Computed values

Au6PdMg2 [C2/m]
functional: DFT (r2SCAN)
shortest distance between two atoms: 2.776 Å